DFT results

According to HISS, FrLuTe2 (space group P63/mmc, No. 194) has a bulk modulus B of 31 GPa. According to DFT (LDA), SbRh3 (space group Pm-3m) (+2.4% biaxial strain in the (001) plane) has a calculated band-gap energy of 0.00 eV. At the hybrid DFT (HSE06) level, Hf3Si2 (space group P4/mbm, No. 127) (-1% biaxial strain in the (001) plane) shows a DOS within ~0.2 eV of E_F of 0.461 states/eV per atom, a strain energy of 3.710 meV/atom and a mean in-plane stress σ_∥ (positive = tensile) of -3.384 GPa. At the SevenNet-0+D3(BJ) (machine-learned potential) level, BaRhSbO6 (space group P312) shows a shear modulus (VRH average) of 28.29 GPa, a VRH Young's modulus of 76.36 GPa, an elastic tensor component C11 of 143.0 GPa, an elastic tensor component C12 of 86.59 GPa, an elastic tensor component C13 of 56.51 GPa and an elastic tensor component C33 of 100.9 GPa. At the hybrid DFT (HSE06) level, Ti2CoH2 (space group I4/mmm, No. 139) shows a calculated band-gap energy of 0.00 eV. According to PBEsol+SOC, Rb3ClBr2 (space group P-3m1, No. 164) has a cell volume per atom of 38.3 Å^3/atom. At the DFT (r2SCAN) level, WP2 (space group C2/m) (+3% biaxial strain in the (100) plane) shows a lowest q = 0 optical phonon frequency ν_opt (minus sign if imaginary) of 118.4 cm^-1. According to PET-OMat-S+D3(BJ) (machine-learned potential), GaBr2 (space group C2/m, No. 12) has a cell volume per atom of 32.6 Å^3/atom.